Simulation summary

transition-state theory on r²SCAN+rVV10 run on hydroxylated α-cristobalite SiO2(101) surface with a single-silanol density of 4.9 OH/nm², etch step (*O)3Si(OH) + HF(g) + H2O(g) → (*O)2SiF(OH) + *OH + H2O(g) (HF breaking the Si-O back bond, with H2O as the proton's relay), 1.63 nm² slab cell (remark: this method missed its lab check on barriers; the products lie above the transition state) finished: log10 k_ads→TS (s⁻¹) at 25 °C, adsorbed state as reactant = -6.7, log10 k_ads→TS (s⁻¹) at 250 °C, adsorbed state as reactant = 1.0, log10 k_ads→TS (s⁻¹) at 600 °C, adsorbed state as reactant = 5.1
transition-state theory on ωB97M-V//r²SCAN+rVV10 run on H-covered Si(001)-2×1 with rebonded SB steps, reaction PH3(g) + H* → PH2* + H2(g) (exchange with a surface group; the two bonds swap partners) at a surface Si atom that is rebonded to a step, 4.73 nm² cell (remark: not checked against measurements) finished: log10 k_ads→TS (k in s⁻¹) at 800 °C = 0.1
transition-state theory on ωB97M-V//r²SCAN+rVV10 run on Si(001)-(2×1):H, reaction SiHCl(g) + H* → SiH2Cl* (insertion in a surface bond) at a surface Ge atom next to Ge, in-plane supercell area 2.36 nm² (remark: not checked against measurements; a lower path may exist) finished: log10 k_ads→TS (k in s⁻¹) at 800 °C = 11.6, log10 k_ads→TS (k in s⁻¹) at 1000 °C = 11.8